crystal; theory; Ti–Cl distance in the transition state, breaking bond [Å]; magnitude of the imaginary vibrational wavenumber at the saddle point, slab kept rigid [cm^-1]; net atomic Bader charges summed over the adsorbate in the transition state [e]; ZPE difference between transition state and initial state [eV]
splitting of surface-bound Ti(CH3)Cl into surface-bound Ti(CH3) and one chlorine adatom on the silicon/titanium-terminated (131) face of C54 TiSi2 (a-axis shortest, c-axis longest); rev-vdW-DF2; 3.23; 95; 0.00; -0.01